formula & symmetry & system & theory & remark & result & observed \\
\hline
ordered InBr$_{0.5}$I$_{0.5}$ & Amm2 & substitutional chlorine on the bromine site, 1 in 6 & PBE & doubtful & energy of substitution -0.13 eV & - \\
CuSnF6 & P-1 & neutral Cu vacancy, 32-atom cell, from the pure elements & SevenNet-l3i5 (machine-learned potential) & - & formation energy 4.31 eV & - \\
Nb$_3$Al$_8$ & C2/m & (110) face, 10.6 Å film & PBE & - & average nearest-neighbor distance 2.707 angstrom; z$_{max}$ − z$_{min}$ of the slab's atomic positions 10.13 angstrom; shortest interatomic contact 2.677 angstrom & - \\
wurtzite ZnTe & - & (10$\bar{1}$0) face, 11.3 Å film & PBE+D3 & - & surface formation energy 0.41 J/m2 & ZnTe (F-43m): surface energy = 0.56 J/m² ((110) face, fracture energy, fracture experiments) \\
TlI & - & (110)-oriented slab, about 15 Å thick, with K for the outermost Tl & HSE06@PBE & - & theoretical direct gap E$_g$,dir 2.792 eV & - \\
BaSr3F8 & C2/m & Sc substituting for Sr (site 1 of 2), 11.1% Sc & PBEsol & doubtful: the moment doesn't fit the electron count, so bands are partly filled on this k-mesh & total magnetic moment per cell 0.889 Bohr magnetons; maximum atom-resolved spin moment 0.584 Bohr magnetons & - \\
ordered In$_{0.8}$Al$_{0.1}$Ga$_{0.1}$As & Pm & - & r²SCAN+rVV10 & doubtful: the gap is so narrow that the bands may be inverted & hole effective mass m$_h$* harmonically averaged over directions 0.056 m₀ & - \\
ordered CdS$_{0.5}$Te$_{0.5}$ & P3m1 & - & LDA & - & length of lattice vector a 4.305 angstrom; unit cell dimension c 7.084 angstrom & - \\
Bi$_3$SbTe$_6$ & Pm & atomically thin sheet, 1 layer & PBE+D3 & - & electron affinity 4.28 eV & - \\
ordered AgBr$_{0.25}$Cl$_{0.75}$ & P$\bar{4}$3m & - & HSE06+D3(BJ) & - & theoretical E$_g$ 2.63 eV & - \\
SnPtS$_4$ & C2/m & atomically thin sheet, 3 layers & PBE+D3(BJ) & - & electron affinity 5.11 eV & - \\
Bi$_4$Sb$_2$Te$_9$ & Cm & atomically thin sheet, 1 layer & PBE+D3(BJ) & - & average nearest-neighbor distance 3.053 angstrom; thickness excluding van der Waals radii 7.577 angstrom; length of lattice vector a 4.310 angstrom; b-axis length 22.43 angstrom & - \\